{"formula": "amorphous Ga₂O₃ (a-Ga₂O₃)", "case": "O atom (bonded to 3 Ga; 3.67 Å from the defect) at an O vacancy (charge +2; the missing O was bonded to 3 Ga; nearest metals Ga at 1.9 Å, Ga at 2.0 Å, Ga at 2.1 Å, Ga at 2.7 Å and Ga at 2.9 Å)", "xc": "LAK on r2SCAN geometries", "remark": "such values missed their lab check; a learned potential made the glass", "quadrupole coupling C_Q of ¹⁷O [MHz]": 5.16}